First-principles data

monoclinic ZrO2 (P21/c, #14), defect pair of a Cl dopant on an O site and a Mg dopant on a Zr site, charge 0, spin 1/2, on the O site with 3 Zr at a mean 2.09 Å, about C1 symmetry, nucleus: Zr with 6 O at 2.05 to 2.25 Å and 1 Cl at 2.67 Å, 5.1 Å from the atom with the most spin | DD-PBE0 on HSE06 geometries (remark: this charge is never the stable one) | e²qQ/h (⁹¹Zr): -44.9 MHz | spin-up minus spin-down electron count in the atom's Voronoi cell: 0.009 electrons
α-quartz SiO2 (P3221, #154), defect pair of a Zr dopant on a Si site and an O interstitial, charge +1, spin 1/2, about C1 symmetry, nucleus: Zr with 6 O at 1.89 to 2.52 Å, part of the defect, 2.32 Å from the atom with the most spin | HSE06 hybrid DFT | e²qQ/h (⁹¹Zr): -66.3 MHz | asymmetry parameter η: 0.33 | spin-up minus spin-down electron count in the atom's Voronoi cell: -0.004 electrons | N_s↑ − N_s↓ in the atom's PAW sphere: -0.001 electrons | atomic d spin population ρ_d (PAW sphere): -0.004 electrons
zircon-type ZrSiO4, defect pair of a P dopant on a Si site and the O vacancy, charge 0, spin 1/2, about Cs symmetry, nucleus: Zr with 7 O at 2.15 to 2.29 Å, with the most spin | HSE06 hybrid DFT (remark: not checked against measurements) | e²qQ/h (⁹¹Zr): 14.8 MHz | asymmetry parameter η: 0.81
ordered Hf0.5Zr0.5O2 (Pc, #7), defect pair of a Ga dopant on a Hf site and a W dopant on a Hf site, polar orthorhombic phase, Hf and Zr in alternate (001) planes, charge -2, spin 3/2, about C1 symmetry, nucleus: Zr with 7 O at 2.04 to 2.25 Å, 3.43 Å from the atom with the most spin | r²SCAN on HSE06 geometries (remark: not checked against measurements; the sign means little, as η is near 1) | e²qQ/h (⁹¹Zr): -14.6 MHz
α-Al2O3, defect pair of an Y dopant on an Al site and a Zr dopant on an Al site, charge -1, spin 1, about C1 symmetry, nucleus: Zr with 6 O at 2.09 to 2.22 Å, part of the defect and with the most spin | DD-PBE0 on HSE06 geometries (remark: not checked against measurements; the sign means little, as η is near 1) | e²qQ/h (⁹¹Zr): -26.8 MHz
monoclinic HfO2 (P21/c), Mg on Hf's site next to Zr on Hf's site, charge -1, spin 1/2, about C1 symmetry, nucleus: Zr with 7 O at 1.97 to 2.32 Å, part of the defect, 4.33 Å from the atom with the most spin | HSE06 hybrid DFT (remark: this charge is never the stable one) | e²qQ/h (⁹¹Zr): -24.5 MHz | asymmetry parameter η: 0.65 | spin-up minus spin-down electron count in the atom's Voronoi cell: 0.000 electrons
hexagonal La2O3, defect pair of a N dopant on an O site and a Zr dopant on a La site, charge +1, spin 1/2, on the O site with 6 La at a mean 2.73 Å, about C1 symmetry, nucleus: Zr with 5 O at 2.05 to 2.22 Å and 1 N at 2.34 Å, part of the defect, 2.34 Å from the atom with the most spin | r²SCAN on HSE06 geometries (remark: this charge is never the stable one) | e²qQ/h (⁹¹Zr): -47.9 MHz | spin-up minus spin-down electron count in the atom's Voronoi cell: -0.015 electrons